DFT results

We ran MS-B86bl on EuPd2Pt2Ag (No. 44) and found that its electronic density of states near the Fermi level (within about 0.2 eV) is 1.839 states/eV per atom, its spin polarization around the Fermi energy is 62.99 % and its maximum site-projected spin moment is 6.405 μB. We ran PBEsol on BaSeI (No. 71) and found that its lowest optical-branch frequency at the BZ center (negative for an imaginary mode) is 37.18 cm⁻¹, its ε∞ (isotropic average) is 4.358 and its zero-frequency electronic refractive index (directional average) is 2.088.